[r2SCAN meta-GGA] FrCuF3 (I4/mcm), Au substituting for Cu, 1 in 6: ΔE_sub = 1.77 eV
[SevenNet-l3i5 (machine-learned potential)] Nb2Cu3O8 (P-1, triclinic), boron on the copper site (site 1 of 2), substituted fraction x = 1/6 (remark: not the ground state): ΔE_sub = -3.67 eV
[r2SCAN meta-GGA] MoSi3C4 (Cm), (010) surface, 7.7 Å film: surface energy per unit area = 2.21 J/m^2
[GGA-PBEsol] MgY₃Cu₈ (#8), neutral copper vacancy defect (Vac_Cu) (site 1 of 4), supercell of 36 atoms: N(E) within ~0.4 eV of E_F = 0.621 states/eV per atom
[PET-MAD-S 1.6 (machine-learned potential)] Ba₂AgZn₃ (#69), substitutional gold on the silver site (Au_Ag), 1 of 4 replaced: ΔE_sub = -0.94 eV
[r2SCAN meta-GGA] Sc5NCl8 (C2/m), neutral Sc vacancy (12-fold site), 28-atom cell (remark: doubtful: the result may have an error that comes from the set-up or the analysis): mean radial shift ⟨Δr⟩ of the defect's first neighbours (negative if inward) = 0.248 Å
[r²SCAN+SOC] CaPtPdIn(110) surface (#216), slab thickness = 4.7 Å: work function = 3.04 eV
[HSE06 hybrid DFT] Nb₂Mn₃Ge (#166), neutral germanium antisite on the niobium site (Ge_Nb), supercell of 24 atoms: N(E) within ~0.4 eV of E_F = 0.566 states/eV per atom, spin polarisation of the electronic states near the Fermi level = 17.85 %, highest spin magnetic moment among all atomic sites = 3.560 Bohr magnetons
[DFT-LDA] KIrF₆(112̄0) surface (#166), slab thickness = 7.6 Å: work function = 7.02 eV
[HSE12] CsIF (I4/mmm), (110) surface, 6.2 Å film (remark: doubtful: it includes the strain energy of another functional's geometry): surface energy per unit area = 0.05 J/m^2
[r²SCAN+D3(BJ)] W₂Mo₃S₄Se₆ (#8): directionally averaged hole effective mass (harmonic mean) = 0.813 m_e
[HSE06 hybrid DFT] Ni₂Se₃ (#167), neutral nickel vacancy defect (Vac_Ni), supercell of 30 atoms: N(E) within ~0.4 eV of E_F = 0.431 states/eV per atom